Task: estimate the HSE06-D3//r2SCAN+rVV10 result for AlEt3 adsorbed on bare α-Al2O3(0001) (coverage 0.73 per nm², reacted: split into AlC2H5 (on O) and 2 × C2H5 (on Al), 2 Al-C bonds opened) (remark: not checked against measurements; counts from the monomer, though the vapour can be largely dimers; other products may be lower).
Answer: reactive chemisorption energy, gas-phase reference (negative = exothermic) -4.90 eV

Q: What does r2SCAN+rVV10 give for ClF3 adsorbed on silicon (100)-(2×1) terminated with one Cl per dimer atom (coverage 0.85 per nm², reacted: split into Cl (on Si) and 3 × F (on Si), 3 Cl-F bonds opened) (remark: not checked against measurements; other products may be lower)?
A: The reactive chemisorption energy, gas-phase reference (negative = exothermic) is -10.55 eV.

Q: What does vdW-DF2 give for trifluoroacetylacetone (enol) adsorbed on bare TiN(100) (coverage 0.86 per nm², reacted: split into C5H5O2F2 (on Ti) and F (on Ti), 1 C-F bond opened) (remark: the same calculation in r2SCAN+rVV10 missed its lab check; other products may be lower)?
A: The reactive chemisorption energy, gas-phase reference (negative = exothermic) is -3.81 eV.

Q: What does ωB97M-V//r2SCAN+rVV10 give for CO2/a-Si3N4 (4.3 NH2 nm⁻², 4.3 NH nm⁻²) (coverage 0.86 per nm², reacted: CH2NO2 (with NH2 from the surface, on Si)) (remark: not checked against measurements; one small patch, and a learned potential made the glass; the surface is metastable, as it has a lower form; other products may be lower)?
A: The reactive chemisorption energy, gas-phase reference (negative = exothermic) is -0.78 eV.

Q: What does r2SCAN+rVV10 give for Co(0001) with adsorbed Cl2 and no other surface species or termination layer (coverage 1.19 per nm², reacted: split into 2 × Cl (on Co), 1 Cl-Cl bond opened) (remark: this method missed its lab check)?
A: The reactive chemisorption energy, gas-phase reference (negative = exothermic) is -5.26 eV.

Q: What does ωB97M-V//r2SCAN+rVV10 give for EtCOOH adsorbed on Si0.5Ge0.5(100)-(2×1), with one H on each dimer atom (coverage 0.82 per nm², reacted: C3H7O2 (with H from the surface, on Si)) (remark: not checked against measurements; one random arrangement of the alloy; other products may be lower)?
A: The reactive chemisorption energy, gas-phase reference (negative = exothermic) is -1.25 eV.

Q: What does rev-vdW-DF2 give for ZnEt2 adsorbed on Ru(0001), with a quarter layer of O in hcp hollows (2×2) (coverage 0.57 per nm², reacted: split into ZnC2H5 (on Ru) and C2H5 (on Ru), 1 Zn-C bond opened) (remark: not checked against measurements; other products may be lower)?
A: The reactive chemisorption energy, gas-phase reference (negative = exothermic) is -1.85 eV.

Q: What does ωB97M-V//r2SCAN+rVV10 give for SiHCl3 on the bare (101) surface of anatase TiO2 (coverage 0.86 per nm², reacted: split into SiHCl2 (on O and Ti) and Cl (on Ti), 1 Si-Cl bond opened) (remark: not checked against measurements; other products may be lower)?
A: The reactive chemisorption energy, gas-phase reference (negative = exothermic) is -1.81 eV.

Q: What does rev-vdW-DF2 give for F2/(2×1)-O/Mo(110) with half a monolayer of threefold-site O (coverage 0.89 per nm², reacted: split into 2 × F (on Mo), 1 F-F bond opened) (remark: not checked against measurements)?
A: The reactive chemisorption energy, gas-phase reference (negative = exothermic) is -7.61 eV.

Task: estimate the r2SCAN+rVV10 result for Si(nPr)Cl3 adsorbed on hydroxylated monoclinic HfO2(-111), with 2.3 terminal OH and 2.3 bridging OH per nm² (coverage 0.76 per nm², reacted: split into SiC3H7Cl2 (on Hf and O) and Cl (on Hf), 1 Si-Cl bond opened) (remark: not checked against measurements; other products may be lower).
Answer: reactive chemisorption energy, gas-phase reference (negative = exothermic) -2.57 eV

Q: What does rev-vdW-DF2 give for the XeF2/CoSi2(111) adsorption system, bare substrate with Si-Co-Si trilayer termination (coverage 0.91 per nm², reacted: split into Xe (unbound) and 2 × F (on Si), 2 Xe-F bonds opened) (remark: not checked against measurements)?
A: The reactive chemisorption energy, gas-phase reference (negative = exothermic) is -6.36 eV.

Task: estimate the HSE06-D3//r2SCAN+rVV10 result for HF on the (001) face of fluorinated monoclinic ZrO2 with 7.5 bridging F/nm² (coverage 0.93 per nm², reacted: split into F (on Zr) and H (on O), 1 F-H bond opened) (remark: not checked against measurements).
Answer: reactive chemisorption energy, gas-phase reference (negative = exothermic) -1.41 eV

Task: estimate the rev-vdW-DF2 result for NF3/RuAl(110), clean surface (coverage 1.00 per nm², reacted: split into N (on Al and Ru) and 3 × F (on Al and Ru), 3 F-N bonds opened) (remark: the same calculation in r2SCAN+rVV10 missed its lab check; other products may be lower).
Answer: reactive chemisorption energy, gas-phase reference (negative = exothermic) -9.74 eV

Q: What does RPBE-D3//r2SCAN+rVV10 give for F2 on rutile-phase SnO2(110) bearing 4.7 singly coordinated OH and 4.7 bridging OH per nm² (coverage 0.78 per nm², reacted: split into OHF (with OH from the surface, unbound) and F (on Sn), 1 F-F bond opened) (remark: not checked against measurements; depends on the slab's thickness; other products may be lower)?
A: The reactive chemisorption energy, gas-phase reference (negative = exothermic) is -1.76 eV.

Task: estimate the rev-vdW-DF2 result for the N2O/NiSi(010) adsorption system, bare substrate, Pnma axes with b < a and b < c (coverage 0.89 per nm², reacted: split into N2 (on Ni) and O (on Si), 1 N-O bond opened) (remark: not checked against measurements; the thin slab distorts; the surface is metastable, as it has a lower form; other products may be lower).
Answer: reactive chemisorption energy, gas-phase reference (negative = exothermic) -4.43 eV

Task: estimate the r2SCAN+rVV10 result for 3-hexyne adsorbed on amorphous SiO2 with 4.1 Si-CH3 per nm² (coverage 0.69 per nm², reacted: C7H13 (with CH3 from the surface, on Si)) (remark: not checked against measurements; one small patch, and a learned potential made the glass; other products may be lower).
Answer: reactive chemisorption energy, gas-phase reference (negative = exothermic) -1.58 eV

Task: estimate the RPBE-D3//r2SCAN+rVV10 result for hexafluoroacetylacetone (enol) adsorbed on amorphous InGaZnO4 with 6.9 OH per nm² (coverage 0.86 per nm², reacted: split into C5HO2F6 (on Ga) and H (on O), 1 O-H bond opened) (remark: not checked against measurements; one small patch, and a learned potential made the glass; the surface is metastable, as it has a lower form; other products may be lower).
Answer: reactive chemisorption energy, gas-phase reference (negative = exothermic) -1.53 eV

Task: estimate the ωB97M-V//r2SCAN+rVV10 result for H2S/hydroxylated bixbyite Y2O3(111), bridging OH density 3.1 nm⁻² (coverage 0.52 per nm², reacted: split into SH (on Y) and H (on O), 1 S-H bond opened) (remark: not checked against measurements; other products may be lower).
Answer: reactive chemisorption energy, gas-phase reference (negative = exothermic) -2.10 eV

Q: What does vdW-DF2 give for Rh(111) with adsorbed XeF2 and no other surface species or termination layer (coverage 1.01 per nm², reacted: split into Xe (on Rh) and 2 × F (on Rh), 2 Xe-F bonds opened) (remark: the same calculation in r2SCAN+rVV10 missed its lab check)?
A: The reactive chemisorption energy, gas-phase reference (negative = exothermic) is -3.99 eV.

Task: estimate the vdW-DF2 result for Ir(111) with adsorbed Co(CO)3(NO) and no other surface species or termination layer (coverage 0.98 per nm², reacted: split into CoC2NO3 (on Ir) and CO (on Ir), 1 Co-C bond opened) (remark: the same calculation in r2SCAN+rVV10 missed its lab check; other products may be lower).
Answer: reactive chemisorption energy, gas-phase reference (negative = exothermic) -2.40 eV

Task: estimate the r2SCAN+rVV10 result for SiMe3(NHSiMe3) adsorbed on bare θ-TaN(0001), ending in Ta (coverage 1.12 per nm², reacted: split into Si2C5H16N (on Ta), CH2 (on Ta) and H (on Ta), 1 Si-C and 1 C-H bonds opened) (remark: this method missed its lab check; the surface is metastable, as it has a lower form; other products may be lower).
Answer: reactive chemisorption energy, gas-phase reference (negative = exothermic) -4.94 eV

Q: What does rev-vdW-DF2 give for hexafluoroacetylacetone (enol) adsorbed on bare RuO2(110) (coverage 0.85 per nm², reacted: split into C5HO2F6 (on Ru) and H (on O), 1 O-H bond opened) (remark: the same calculation in r2SCAN+rVV10 missed its lab check; other products may be lower)?
A: The reactive chemisorption energy, gas-phase reference (negative = exothermic) is -2.61 eV.

Task: estimate the r2SCAN+rVV10 result for SiH3(NMe2) adsorbed on hydroxylated bixbyite In2O3(111), with 3.4 bridging OH per nm² (coverage 0.56 per nm², reacted: split into SiC2H8N (on O) and H (on O), 1 Si-H bond opened) (remark: not checked against measurements; electrons probably enter the slab's conduction band, so it's sensitive to the cell and method; other products may be lower).
Answer: reactive chemisorption energy, gas-phase reference (negative = exothermic) -1.51 eV

Q: What does HSE06-D3//r2SCAN+rVV10 give for SiMe2(NMe2)2 adsorbed on bare β-Ga2O3(010) (coverage 0.73 per nm², reacted: split into SiC4H12N (on Ga and O) and C2H6N (on Ga), 1 Si-N bond opened) (remark: not checked against measurements; the surface is metastable, as it has a lower form; other products may be lower)?
A: The reactive chemisorption energy, gas-phase reference (negative = exothermic) is -4.14 eV.